[transition-state theory on rev-vdW-DF2//r²SCAN+rVV10] α-cristobalite SiO2(101) with 4.9 NH2 per nm², etch step (*O)3Si(NH2) + HF(g) + NH3(g) → (*O)2SiF(NH2) + *OH + NH3(g) (HF breaking the Si-O back bond, with NH3 as the proton's relay), 1.63 nm² cell (remark: r2SCAN+rVV10 missed its lab check on barriers; the products lie above the transition state; the surface is metastable, as it has a lower form): log10 of the rate constant of crossing the barrier in s⁻¹ (from the adsorbed state, 25 °C) = -6.0, log10 of the rate constant of crossing the barrier in s⁻¹ (from the adsorbed state, 250 °C) = 1.5, log10 of the rate constant of crossing the barrier in s⁻¹ (from the adsorbed state, 600 °C) = 5.5
[transition-state theory on HSE06-D3(BJ)//r²SCAN+rVV10] (10-10) face of AlN with all outermost Al singly NH2-terminated and all outermost N singly H-terminated, reaction N-AlMeCl* + NH2 → N-AlCl(CH2)* + NH3 (hydrogen abstraction by a radical; following N-H* + AlMe2Cl → N-AlMeCl* + CH4; the grafted Al is bonded to one N and one NH2 of the surface), 0.93 nm² cell (remark: not checked against measurements): log10 of the rate constant of crossing the barrier in s⁻¹ (from the adsorbed state, 300 °C) = 9.9